Simulation summary

Al2 La2 S3 Se1 [Pm] was studied in DFT-PBEsol (remark: doubtful), where its static k value equals 34.5.

Within DFT-r2SCAN, Cs3 O2 S2 V1 [Imm2] (remark: doubtful: it relaxed to a cell whose proportions differ from the given one's by over 8%) is found to have a ΔH_f of -1.88 eV/atom.

Within PBEsol+SOC, Cu1 Ir2 Ru1 [P4/mmm] is found to have a computed electronic band gap of 0.00 eV.

Within DFT-PBEsol, Ag1 F4 La1 [P4/mmm] is found to have an elastic modulus C33 of 93.89 GPa, an elastic modulus C44 of 11.79 GPa, a polycrystalline Poisson's ratio ν (Hill average) of 0.368, a longitudinal sound speed in the polycrystalline material of 4.262 km/s, a transverse sound velocity v_t of the polycrystalline aggregate of 1.947 km/s and a Θ_D (elastic) of 261.5 K.

Within PET-MAD-S 1.6 (machine-learned potential), Ga4NP2As [Pm] (remark: without LO-TO splitting) is found to have a highest-frequency Γ mode without LO–TO splitting of 538 cm-1.

Zn2InHgAl2 [P4mm] was studied in r2SCAN+D3(BJ) (remark: doubtful), where its density of states within about 0.4 eV of the Fermi energy equals 0.294 states/eV per atom.

Within DFT-r2SCAN, CaSrZnN2 [I4mm] is found to have a ρ of 4.151 g cm⁻³, an average nearest-neighbor distance ⟨d_NN⟩ of 2.082 angstrom, a unit-cell edge length a of 3.738 angstrom, a lattice constant c of 12.66 angstrom and a mean Ca-site bond distance (CN = 5) of 2.609 angstrom.

Within DD-RSH-CAM, Hf1 O4 Sn1 [P-421m] is found to have a computed electronic band gap of 5.75 eV.

Within DFT-HSE06, Rb2PbCd2Se4 [C2/m] (+1% uniaxial strain along [010]) is found to have a computed electronic band gap of 2.04 eV.

Bi1 H4 P3 Ra4 [R3m] was studied in rMS-RPBEl, where its average volume per atom equals 29.8 Å3/atom.

Ag1 Al1 La1 Y1 [P4mm] was studied in PET-MAD-S 1.6 (machine-learned potential), where its wavenumber of the lowest-lying optical phonon at the Brillouin zone centre (negative if imaginary) equals 79.37 cm-1.

Within DFT-PBEsol, K2 Rb1 Sc3 Se6 [Cm] (remark: without LO-TO splitting) is found to have a highest-frequency Γ mode without LO–TO splitting of 278 cm-1.

Within WC, Ag1 Cu1 Zr1 [I4mm] is found to have a ΔH_f of -0.06 eV/atom.

Cl6 Mn2 Sr1 [P-31m] was studied in LDA+U, where its magnetic moment per atom equals 1.11 μB per atom.

Within MS2, Ga3 Pd1 Sr2 [P-6m2] (remark: doubtful: it includes the strain energy of another functional's geometry) is found to have a ΔH_f of -0.55 eV/atom.

Cu1 Ni1 Rh1 Ti1 [Pmmm] was studied in DFT-r2SCAN, where its wavenumber of the lowest-lying optical phonon at the Brillouin zone centre (negative if imaginary) equals 165.2 cm-1.

TiV2Mo [Fm-3m] was studied in PET-OMat-S (machine-learned potential), where its wavenumber of the lowest-lying optical phonon at the Brillouin zone centre (negative if imaginary) equals 157.6 cm-1.

Ga5 N6 Sc1 [P-4m2] was studied in DFT-PBEsol, where its wavenumber of the lowest-lying optical phonon at the Brillouin zone centre (negative if imaginary) equals 86.94 cm-1, its average κ_L at 300 K equals 72.60 W/mK, its phonon thermal conductivity κ_ph in the plane normal to c at 300 K equals 89.41 W/mK, its κ_ph ∥ c at 300 K equals 38.99 W/mK, its κ_l,avg (300 K, no isotope scattering) equals 80.39 W/mK and its ε_∞ (isotropic average) equals 6.220.

Within DFT-PBEsol, Cs1 Lu1 O8 S2 [P-3m1] (remark: doubtful) is found to have a reciprocal of the direction-averaged inverse hole effective mass of 4.594 m_e.

Within DFT-r2SCAN, As1 Cs1 F6 Rb2 [R3] is found to have a reciprocal of the direction-averaged inverse hole effective mass of 3.670 m_e.

TlGeP [P3m1] was studied in DFT-r2SCAN, where its average volume per atom equals 26.0 Å3/atom.

Within PET-MAD-S 1.6 (machine-learned potential), Al3 As2 Ga3 P4 [Pmm2] is found to have an average volume per atom of 21.2 Å3/atom.

Within HISS, Cd5 S2 Se2 Te1 [R3m] is found to have a density of states within about 0.2 eV of the Fermi energy of 0.071 states/eV per atom.

Within PBEsol+SOC, Ge1 Ir1 Pt1 [F-43m] is found to have a computed electronic band gap of 0.00 eV.

Ca3 Ga2 Sr1 [P4mm] was studied in DFT-r2SCAN, where its average volume per atom equals 31.8 Å3/atom.

Within DFT-r2SCAN, Ir1 Pt1 Rh1 Ti1 [Pmmm] ([100] axis strained uniaxially by -3%) is found to have a unit-cell edge length a of 3.695 angstrom, a b lattice parameter of 3.905 angstrom, a lattice constant c of 3.940 angstrom, a ρ of 15.72 g cm⁻³, an average nearest-neighbor distance ⟨d_NN⟩ of 2.688 angstrom and a shortest Pt nearest-neighbour distance of 2.688 angstrom.

Ni5 Zr1 [Cmmm] ([010] axis strained uniaxially by +1.6%) was studied in DFT-HSE06, where its density of states within about 0.2 eV of the Fermi energy equals 0.402 states/eV per atom, its E_strain equals 1.314 meV per atom and its σ_uniaxial (tensile > 0) equals 2.240 GPa.

MoWAl [Fmm2] was studied in r2SCAN+SOC, where its computed electronic band gap equals 0.00 eV.

VRu2Si [Fm-3m] was studied in DFT-PBEsol (remark: not the ground state), where its magnetic moment per atom equals 0.21 μB per atom.

Br1 Cl1 Na2 [P4/mmm] was studied in DFT-PBEsol, where its maximum zone-centre vibrational frequency of the computational cell equals 181.3 cm-1 and its mixing energy relative to NaBr and NaCl in the Fm-3m structure equals 11.66 meV per atom.

Within DFT-r2SCAN, Mo1 O6 Ta1 V2 [R3] (remark: doubtful) is found to have a unit-cell edge length a of 5.102 angstrom, a lattice constant c of 14.65 angstrom, a ρ of 7.159 g cm⁻³, an average nearest-neighbor distance ⟨d_NN⟩ of 2.027 angstrom, a shortest O nearest-neighbour distance of 1.961 angstrom and a longest O bond length in the first coordination shell of 2.157 angstrom.

Ca1 Hf1 Sb2 [R3m] was studied in MACE-MPA-0 (machine-learned potential), where its K_0 equals 52 GPa.